DFT results

crystal; symmetry; system; method; remark; CQ(¹¹B) [MHz]; nuclear quadrupole coupling asymmetry η
h-BN; P6₃/mmc; Mg-B pair (Mg_B–B_N), at the measured lattice, charge +2, spin 1/2, about Cs symmetry, nucleus: B with 3 N at 1.53 to 1.62 Å, part of the defect and with the most spin; HSE06; the sign means little, as η is near 1; -0.78; 0.99